Calculations on CuAgZnBr4 [P1] (P1 order with 67% unlike pairs) with DFT (LDA) (remark: doubtful: it includes the strain energy of another functional's geometry) yield a ΔE vs. P222 order of 10.73 meV per atom.
Calculations on K2SI3Br3 [Fmm2] with hybrid DFT (HSE06) yield a computed smallest direct gap of 1.862 eV.
Calculations on elemental antimony (Sb) [Im$\bar{3}$m, no. 229] (at p = 1 GPa) with r²SCAN+SOC yield a DOS within ~0.2 eV of E$_{F}$ of 0.586 states/eV per atom and a Fermi-surface average of v$_{F}$ of 14.70 10⁵ m/s.
With HISS, we obtain for Hf$_{2}$ZrNi$_{4}$As$_{4}$ [I$\bar{4}$2m, no. 121] (remark: doubtful) an effective mass of electrons of 0.44 m_e.